Computed values

Compound	Symmetry	Case	Method	Remark	Result
β-Si3N4(0001) with 6.0 OH and 6.0 NH per nm²	-	aniline adsorbed, 1.50 nm² cell, gas at 10 Pa	transition-state theory on HSE06-D3(BJ)//r2SCAN+rVV10	not checked against measurements; the slab has a lower form	log10(equilibrium coverage) of the molecularly adsorbed species at 250 °C, as a fraction of sites and with reactions neglected -5.8
bare Pt(111)	-	Mo atom (in ClMoO2; bonded to 2 O and Cl, and to 2 Pt of the surface) of the adsorbed product of the step MoO2Cl2 → MoO2Cl* + Cl*, coverage 0.94 per nm²	PBEsol ΔSCF on r2SCAN+rVV10 geometries	not checked against measurements; the program warned about the relaxation's electronic state; the product may have lower forms; less sure for a transition metal in a compound	Mo 3d5/2 XPS chemical shift vs. Mo bonded to 2 O and 2 Cl in MoO2Cl2 vapor with the adsorbate-free surface's work function added -3.67 eV
molybdenum (Mo)	Im-3m	substrate-free layer, 0.63 nm thick, parallel to the (100) plane, 4 atomic layers thick, top surface covered by an ordered chlorine overlayer at 10.1 atoms nm⁻², T = 300 K, current ∥ [001]	PBEsol on rescaled r2SCAN geometries	not checked against measurements; the adsorbed atoms are so close that they probably repel and overlap; for the clean film: functionals differ widely on its moments	ballistic conductance normalized to the clean-film value in the same crystallographic direction 0.439
amorphous ternary oxide containing indium and gallium in a mole ratio of 3 to 1	-	O atom (bonded to 2 In and 1 Ga; 2.58 Å from the defect) at interstitial H (charge -1; as a hydroxyl; nearest metals Ga at 2.4 Å, Ga at 2.5 Å, In at 2.7 Å, Ga at 2.8 Å and In at 3.0 Å)	r2SCAN meta-GGA	not checked against measurements; a learned potential made the glass; it may ionize in a larger cell; metals trap two of the electrons, and in HSE06 such forms are almost never as stable as charge +1; includes a lasting rearrangement of the glass; without the cell's charged background, about 0.2 eV higher per unit of positive charge; with the core hole its sign may differ	initial-state chemical shift of the O 1s binding energy from its mean in the defect-free film -0.23 eV; initial-state chemical shift of the O 1s XPS binding energy from the same atom's defect-free value 0.12 eV
an isolated pair of neutral Y and Au atoms	-	lowest electronic state found, relative to the separate atoms	scalar-relativistic Hartree-Fock	not checked against measurements	interaction energy at a separation of 0.8 Å 677.1 eV; interaction energy at a separation of 0.9 Å 410.9 eV; interaction energy at a separation of 1 Å 253.5 eV; interaction energy at a separation of 1.1 Å 159.6 eV; interaction energy at a separation of 1.2 Å 102.1 eV; interaction energy at a separation of 1.3 Å 66.26 eV
gas-phase dissociation MoO2Cl2(NMe3)⁻ → MoOCl2(NMe3)⁻ + O	-	-	ωB97M-V//ωB97X-D3(BJ)	not checked against measurements; far from the other functionals	ΔE_diss(0 K) 6.48 eV
gas-phase reaction PH2Ph → PH + C6H6	-	-	ωB97M-V//PBE0-D3(BJ)	not checked against measurements; spin-contaminated; a structure keeps a stray imaginary mode; the products need a change of spin	enthalpy of activation at 298 K (one step) 254.8 kJ/mol; one-step free-energy barrier, ΔG‡, at T = 298 K and p = 1 bar 256 kJ/mol; one-step free-energy barrier, ΔG‡, at T = 500 K and p = 1 bar 257 kJ/mol; one-step free-energy barrier, ΔG‡, at T = 700 K and p = 1 bar 257 kJ/mol
pristine Ir(111)	-	surface Ir atom (bonded to 9 Ir, and to Si of the adsorbate; 0.1 Å above the adsorbate-free surface's top heavy atom) beside reacted SiMe2Cl2 (split into C2H6ClSi (on Ir) and Cl (on Ir)), adsorbate coverage of 0.98 per nm²	r2SCAN ΔSCF on r2SCAN+rVV10 geometries	its lab check passed, but had no case like this; other products may be lower	Ir 4f7/2 binding energy (referenced to the Fermi level, calibrated to one measured line) 60.48 eV; E_B(Ir 4f7/2) − E_B(substrate Ir 4f7/2) -0.33 eV; initial-state component of the Ir 4f7/2 binding energy shift with respect to the substrate line -0.54 eV; Ir 4f7/2 core-level shift from the substrate line (final-state part only) 0.21 eV
[HfF(H2O)7]3+ cation in aqueous media	-	singlet complex with a dodecahedral structure	B3LYP-D4/C-PCM with no outer waters	-	oxygen–hydrogen bond length for the most positive hydrogen 0.973 Å; zero-point energy (ZPE) 468.1 kJ/mol; Hf coordination number 8
a-Al2O3 with an OH site density of 7.2 sites/nm²	-	reaction C6H6N* + H2O → aniline + OH* at a full inhibitor layer of aniline (bound by aniline + OH* → C6H6N* + H2O; 4.5 per nm²), lateral cell area: 1.11 nm²	r2SCAN+rVV10	one patch of a glass that a learned potential made; the slab has a lower form	H–N separation at the saddle point for the bond that forms 1.37 Å; O–Al separation at the saddle point for the bond that forms 2.08 Å; O–H separation at the saddle point for the bond that breaks 1.14 Å; N–Al separation at the saddle point for the bond that breaks 2.01 Å; lower bound for the imaginary normal-mode frequency of the first-order saddle point 831 cm-1; zero-point energy correction to the transition-state energy relative to the separated reactants 0.01 eV
polar orthorhombic Hf0.5Zr0.5O2 (space group 29) with cation-site Bi at 12.5% and compensating O vacancies on 3.12% of the O sublattice	-	unstressed, one Hf14Zr14Bi4O62 special quasi-random structure, single-domain, long axis labelled 1, positive 3 along the polarization relative to the fluorite parent phase	r2SCAN meta-GGA	not checked against measurements	e33 piezoelectric coefficient -1.54 C m⁻²; e31 piezoelectric coefficient -2.05 C m⁻²; e32 piezoelectric coefficient -1.74 C m⁻²; e15 piezoelectric coefficient -0.47 C m⁻²; e24 piezoelectric coefficient 0.62 C m⁻²
pristine W(110)	-	N atom (in C6H15NSi; bonded to 2 C and Si, and to W of the surface) of reacted SiH3(NiPr2) (split into C6H16NSi (on W) and H (on W)), adsorbate coverage of 0.88 per nm²	r2SCAN ΔSCF on r2SCAN+rVV10 geometries	its lab check passed, but had no case like this; other products may be lower	N 1s binding energy (referenced to the Fermi level, calibrated to one measured line) 398.54 eV